formula & case & theory & remark & H(298 K) − ΣH(free reactants, 298 K) [kJ mol⁻¹] \\
\hline
reactant complex of the gas-phase ligand exchange Cu(acac)2 + Al(CH3)3 → Cu(acac)(CH3) + Al(acac)(CH3)2 & doublet; acac: acetylacetonate & PBE0-D3(BJ)//ωB97X-D3(BJ) & not checked against measurements & -88.6 \\
post-reaction complex of the ligand exchange InCl$_3$ + SiH(CH$_3$)$_3$ → InHCl$_2$ + SiCl(CH$_3$)$_3$ in the gas phase & spin singlet & ωB97M-V//ωB97X-D3(BJ) & not checked against measurements & -77.8 \\
post-reaction complex of the ligand exchange Mo(CH$_2$CHCH$_2$)$_4$ + Si$_2$H$_6$ → MoH(CH$_2$CHCH$_2$)$_3$ + CH$_2$CHCH$_2$SiH$_2$SiH$_3$ in the gas phase & spin singlet & ωB97M-V//ωB97X-D3(BJ) & not checked against measurements & -15.9 \\
the reactant complex of the gas-phase abstraction WOF4 + SiH3 → WOF3 + SiH3F & doublet & PBE0-D3(BJ)//ωB97X-D3(BJ) & not checked against measurements; strong spin-orbit coupling is left out & -23.1 \\
the reactant complex of the gas-phase ligand exchange MoOF4 + Al(C2H5)3 → MoO(C2H5)F3 + Al(C2H5)2F & singlet & r2SCAN-D4//ωB97X-D3(BJ) & not checked against measurements & -44.8 \\
intermediate of the gas-phase ligand exchange Ir(cod)Cp + AlH3 → IrH(cod) + AlH2Cp & singlet, with both the old and the new bonds; cod: 1,5-cyclooctadiene & ωB97M-V//ωB97X-D3(BJ) & not checked against measurements & -66.1 \\
pre-reactive complex for gas-phase ligand exchange between InCl$_3$ and SiH$_2$I$_2$ to form InCl$_2$I and SiH$_2$ClI & spin singlet & PW6B95-D3(BJ)//ωB97X-D3(BJ) & not checked against measurements & -46.0 \\
product complex of the gas-phase protolysis Ni(CH2CHCH2)Cp + CH3C(O)OH → Ni(CH3C(O)O)Cp + CH3CHCH2 & spin singlet & PW6B95-D3(BJ)//ωB97X-D3(BJ) & not checked against measurements & -44.8 \\
reactant complex of the gas-phase oxidative addition TaHCp2 + SiH4 → TaH2(SiH3)Cp2 & S = 1 & PW6B95-D3(BJ)//ωB97X-D3(BJ) & not checked against measurements; strong spin-orbit coupling is left out & -11.3 \\
an intermediate of the gas-phase ligand exchange Ir(Me-amd)(CO)2 + AlCl3 → IrCl(CO)2 + Al(Me-amd)Cl2 & singlet, with both the old and the new bonds; Me-amd: N,N'-dimethylacetamidinate & ωB97M-V//ωB97X-D3(BJ) & not checked against measurements & -166.8 \\
an intermediate of the gas-phase ligand exchange Ir(CH3)F5 + Al(CH3)3 → Ir(CH3)2F4 + Al(CH3)2F & quartet, whose only reacting bonds are the old Ir-F and the new Al-F & ωB97M-V//ωB97X-D3(BJ) & not checked against measurements; strong spin-orbit coupling is left out & -314.0 \\
the reactant complex of the gas-phase protolysis Rh(hfac)(CO)2 + (CH3)3CNH2 → Rh((CH3)3CNH)(CO)2 + Hhfac & singlet; Hhfac: hexafluoroacetylacetone (enol), hfac: hexafluoroacetylacetonate & ωB97M-V//ωB97X-D3(BJ) & not checked against measurements & -46.8 \\
pre-reactive complex for gas-phase ligand exchange between SiH(OCH$_3$)$_3$ and BH$_3$ to form SiH$_2$(OCH$_3$)$_2$ and BH$_2$OCH$_3$ & spin singlet & PBE0-D3(BJ)//ωB97X-D3(BJ) & not checked against measurements & -80.5 \\
the reactant complex of the gas-phase protolysis PtF5I + HI → PtF4I2 + HF & triplet & PW6B95-D3(BJ)//ωB97X-D3(BJ) & not checked against measurements; strong spin-orbit coupling is left out & -62.6 \\
reactant complex (RC) of the protolysis Al(CH$_3$)$_3$(g) + PH$_3$(g) → Al(CH$_3$)$_2$(PH$_2$)(g) + CH$_4$(g) & spin singlet & PW6B95-D3(BJ)//ωB97X-D3(BJ) & not checked against measurements & -42.2 \\
reactant complex of the gas-phase reaction Hf(CH3O)3Cp + SiH(OSiH3)3 → HfH(CH3O)2Cp + Si(OCH3)(OSiH3)3 & singlet; second reactant: a molecular model of a hydride; surface modeled: silica & r2SCAN-D4//ωB97X-D3(BJ) & not checked against measurements & -55.8 \\